{"formula": "lithium strontium iridium oxide (LiSr2IrO6)", "sg": "Cmc21, orthorhombic", "xc": "r2SCAN", "heat of formation [eV atom⁻¹]": -2.0}